When a sheet of MgC12 is calculated with DFT-PBEsol, the average distance from each atom to its closest neighbor is 1.603 angstrom, the height difference Δz between the highest and lowest atoms is 7.070 angstrom, the a is 4.257 angstrom and the mean Mg-site bond distance (CN = 30) is 4.188 angstrom.